DFT results

Calculations on c-CH(O)CHCHCHCH/Ir(100) with rev-vdW-DF2 yield a net adsorbate charge (Bader partitioning of the electron density) of -0.54 e, a ΔWF on adsorption, 1.19 nm² per adsorbate of -0.95 eV and a top harmonic vibrational frequency of the adsorbed species of 3082 1/cm.
Calculations on c-CCHCH(O)CHCH/Rh(100) with rev-vdW-DF2 yield a net adsorbate charge (Bader partitioning of the electron density) of -0.77 e, a ΔWF on adsorption, 1.16 nm² per adsorbate of -0.55 eV and a top harmonic vibrational frequency of the adsorbed species of 3072 1/cm.